Task: estimate the r2SCAN+rVV10 result for Mg-doped monoclinic HfO2 (P21/c) with 3.12% of cation sites doped, charge-compensating O vacancies on 1.56% of O sites and uncompensated O vacancies on a further 3.12% (0 GPa, Hf31MgO61 quasirandom supercell, single configuration) (remark: not checked against measurements).
Answer: polycrystalline bulk modulus in the Hill approximation 187 GPa and Hill shear modulus, GH 98 GPa